DFT results

Formula; Space group; System; Functional; Remark; Result; experiment
IrCuAl3; P3m1, no. 156; -1.2% (10-10) biaxial strain; GGA-PBE; -; "density of states within about 0.2 eV of the Fermi energy 0.204 states/eV per atom; E(ε) − E(0) 4.132 meV per atom; mean biaxial stress (tension positive) -3.452 GPa"; -
Ag3Cu3Sn2; Pm, no. 6; -; vdW-DF-C09; -; density of states within about 0.2 eV of the Fermi energy 0.232 states/eV per atom; -
NiFe; P4/nmm, no. 129; -1% (110) biaxial strain; GGA-PBE; -; "density of states within about 0.2 eV of the Fermi energy 0.885 states/eV per atom; mean magnitude of the group velocity on the Fermi surface 3.073 10⁵ m/s; maximum spin magnetic moment on a single atom 2.630 μB; E(ε) − E(0) 1.113 meV per atom; mean biaxial stress (tension positive) -1.593 GPa"; unstrained Fe0.5Ni0.5 (alloy, Fm-3m): ordered moment 2.54 μB (single crystal, for Fe, 300 K, disordered, neutron scattering)
Ti2TaWN4; P3m1, no. 156; +1.5% (0001) biaxial strain; GGA-PBE; -; density of states within about 0.2 eV of the Fermi energy 0.416 states/eV per atom; -
RuCoSi4; P4/mmm; -; PW91; -; density of states within about 0.2 eV of the Fermi energy 0.449 states/eV per atom; -
MgAg2Au; Fm-3m; -; r2SCAN+rVV10; -; "density of states within about 0.2 eV of the Fermi energy 0.283 states/eV per atom; mean magnitude of the group velocity on the Fermi surface 12.97 10⁵ m/s"; -
rhombohedral Sb; R-3m, no. 166; ε = +2% along [11-20], all other strain components zero; GGA-PBEsol; doubtful: the average over energy may be far from the value at the Fermi level itself, and can even change the other way; density of states within about 0.2 eV of the Fermi energy 0.069 states/eV per atom; -
L21 Co2VSi; -; -; WC; -; "density of states within about 0.2 eV of the Fermi energy 0.988 states/eV per atom; mean magnitude of the group velocity on the Fermi surface 1.981 10⁵ m/s; electron spin polarization in an energy window around EF 22.96 %; maximum spin magnetic moment on a single atom 0.953 μB"; -
ReSTe; R3m, no. 160; +2% (0001) biaxial strain; r2SCAN+D3(BJ); -; "density of states within about 0.2 eV of the Fermi energy 0.880 states/eV per atom; mean magnitude of the group velocity on the Fermi surface 2.569 10⁵ m/s; E(ε) − E(0) 5.359 meV per atom; mean biaxial stress (tension positive) 1.685 GPa"; -
Cu2PdSn; F-43m, no. 216; -; GGA-PBE; -; "density of states within about 0.2 eV of the Fermi energy 0.325 states/eV per atom; mean magnitude of the group velocity on the Fermi surface 10.23 10⁵ m/s; second-order elastic constant C11 122.0 GPa; second-order elastic constant C12 124.7 GPa; second-order elastic constant C44 54.06 GPa"; -
WMoP2As2; Cm, no. 8; uniaxial strain ε = +1% along [001]; TPSS; -; density of states within about 0.2 eV of the Fermi energy 0.182 states/eV per atom; -
Pb2SbAuTe5; P3m1, no. 156; -; GGA-PBE; -; density of states within about 0.2 eV of the Fermi energy 0.637 states/eV per atom; -
PtCo2Ni; P3m1, no. 156; -; GGA-PBE; -; "density of states within about 0.2 eV of the Fermi energy 0.856 states/eV per atom; mean magnitude of the group velocity on the Fermi surface 3.622 10⁵ m/s; electron spin polarization in an energy window around EF -59.83 %; maximum spin magnetic moment on a single atom 1.818 μB"; -
PbSnCdSe3; I4mm; on the lattice of PbSnCdS3; RPBE; -; density of states within about 0.2 eV of the Fermi energy 0.075 states/eV per atom; -
Ti2W3; Fmmm; -2.25% biaxial strain in the (010) plane, other dimensions held; SCAN; -; density of states within about 0.2 eV of the Fermi energy 1.000 states/eV per atom; -
NbSi3C2Ge2; P3m1, no. 156; -; LDA; -; density of states within about 0.2 eV of the Fermi energy 0.373 states/eV per atom; -